formula; system; method; remark; electron affinity (from the bulk band edge, polarization's positive face) [eV]; electron affinity (from the bulk band edge, polarization's negative face) [eV]
freestanding (111)-oriented HfO₂ thin film 2 cation layers thick, cut from the ferroelectric orthorhombic Pca2_1 phase; bulk polarization along c, pristine surfaces; HSE06 on r2SCAN+rVV10 geometries; "not checked against measurements; the k-mesh can miss a band edge"; 1.47; 2.35
a free-standing (001) film of 4 cation layers cut from polar orthorhombic (Pca21) ZrO2; polar axis c, with 1 × (F⁻ added on the positive face and O replaced by F on the negative face) per 27 Å² cell; r2SCAN+rVV10; "not checked against measurements; the k-mesh can miss a band edge"; 2.39; 3.52